Simulation summary

## Rb2LiYSb2 (Ibam)
r2SCAN+rVV10 results
magnitude of the Sb quadrupole coupling constant: 148 MHz
highest-frequency Sb NQR line: 43.8 MHz

## Zr2PdZn (P4/mmm)
r2SCAN results
maximum ρλ over the transport axes: 13.6 ×10⁻¹⁶ Ω m²

## trigonal Ge2As2Se5 (P-3m1)
r2SCAN+rVV10 results
Se 4p orbital occupancy per atom: 4.3
Se 4p-band center vs. VBM (occupied states): -3.32 eV

## monoclinic CrHCl4 (C2/c)
r2SCAN+U+rVV10 results
nearest-neighbour bond length d(H–Cl): 1.56 Å
nearest-neighbour bond length d(Cr–Cl): 2.34 Å